Computed values

At the DFT (PBEsol) level, Al diffusion along the coincidence interface of Cu(111) with Ti(0001) (matched at 4:3 surface cells, rotated by 30°, Ti strained by -0.6% and -0.6%) (remark: the same calculation in r2SCAN missed its lab check; an idealized interface) shows an activation energy for migration of the Al–vacancy pair on Cu sites along [-101] of 0.89 eV and an activation energy for migration of the Al–vacancy pair on Cu sites along [1-21] of 0.89 eV.